DFT results

- monoclinic HfO2 [P21/c], S on O's site next to interstitial F, charge 0, spin 1/2, on the O site with 3 Hf at a mean 2.08 Å, about C1 symmetry, nucleus: Hf with 6 O at 2.12 to 2.31 Å, 1 F at 2.24 Å and 1 S at 2.45 Å, 2.45 Å from the atom with the most spin: PBEsol on HSE06 geometries (remark: this charge is never the stable one; the isotropic part lacks core polarization) isotropic hyperfine coupling constant of ¹⁷⁷Hf 17.0 MHz, dipolar ¹⁷⁷Hf hyperfine coupling constant T (A∥ = a_iso + 2T) 2.37 MHz